{"formula": "gaseous AsOCl2⁻", "case": "singlet, anion of: dichlorooxoarsenic", "xc": "ωB97X-D3(BJ)", "interatomic distance d(As-O) [Å]": 1.624, "As–Cl interatomic distance (central atom to ligand) [Å]": 2.329, "bond angle ∠(Cl–As–Cl) [°]": 95, "bond angle ∠(Cl–As–O) [°]": 104}